| Compound | Symmetry | Case | Method | Result | experimental value |
|---|---|---|---|---|---|
| Al6PAs2Sb3 | P3m1 | - | v2-sregTM | conduction-band effective mass 0.17 m_0 | - |
| ZrRuN | P4/nmm | - | DFT (PBEsol) | heat of formation -1.10 eV per atom | - |
| ordered K0.2Na0.8I | R-3m | - | PET-MAD-S 1.6 (machine-learned potential) | heat of formation -1.65 eV per atom | - |
| Ta-W-Ti compound TaW5Ti2 | I4/mmm | - | PBEsol+DMFT | computed energy band gap 0.00 eV | - |
| BeMn3Te4 | Cm | - | HSE06 hybrid DFT | conduction-band effective mass 0.44 m_0 | - |
| PbZn3S2Se2 | Cmm2 | - | DFT-LDA | heat of formation -0.60 eV per atom | - |
| tantalum titanium silicide (TaTiSi4) | Amm2 | lattice fixed to that of ZrTiSi4 | DFT (PBEsol) | total EPC strength λ 0.711; average distance an electron travels between collisions at 300 K 3.690 nm | - |
| Al-Ru-Cu compound Al2RuCu | Fm-3m | - | r2SCAN meta-GGA | bulk resistivity at room temperature 10.2 μΩ-cm | - |
| Mo2Ta2C3 | C2/m | - | r2SCAN meta-GGA | heat of formation -0.45 eV per atom | - |
| tantalum titanium silicide (TaTiSi) | P-62m | lattice fixed to that of ZrTiSi | DFT (PBEsol) | density of states N(E) averaged over approximately EF ± 0.2 eV 0.918 states/eV per atom | - |
| MgMoO4 | P21/c | - | HSE06 hybrid DFT | heat of formation -2.31 eV per atom | MgMoO4 (C2/m): formation enthalpy = -329.9 kcal/mol, or -2.384 eV/atom (298 K) |
| calcium magnesium hydride (CaMg2H6) | P4/mmm | lattice fixed to that of SrMg2H6 | DFT (PBEsol) | wavenumber of the lowest-lying optical phonon at the Brillouin zone centre (negative if imaginary) 117.6 cm^-1 | - |
| Nb2ZrTiS4Se4 | C2/m | - | HSE06+D3(BJ) | density of states N(E) averaged over approximately EF ± 0.4 eV 0.345 states/eV per atom | - |
| Ge2N2O | Cmc21 | ε_[010] = +1%, uniaxial | BEEF-vdW | computed energy band gap 2.57 eV | - |
| B1 aluminium nitride | - | (001) in-plane biaxial strain of -0.5% | r²SCAN+D3(BJ) | computed energy band gap 5.51 eV | AlN (phase not stated): band gap = 6.0 eV (gate dielectric) |
| rock-salt lead sulphide | - | (111) in-plane biaxial strain of -1% | DFT (PBEsol) | cell length a 5.885 angstrom; ρ 7.799 g/cm³; average nearest-neighbor distance 2.943 angstrom; shortest bond length from S to its first coordination sphere 2.943 angstrom; distance from sulfur to the furthest atom in its first coordination sphere 2.943 angstrom; lattice strain Δd/d0 of the (111) planes 1.085 % | unstrained PbS (cubic, Fm-3m): a = 5.94 Å, density = 7500 kg/m³ (299 K) |